Computed values

When orthorhombic TaVSn<sub>2</sub> (space group No. 44) is calculated with WC (remark: doubtful: it includes the strain energy of another functional's geometry), the mixing energy relative to VSn and TaSn in the P6/mmm structure is 19.12 meV per atom.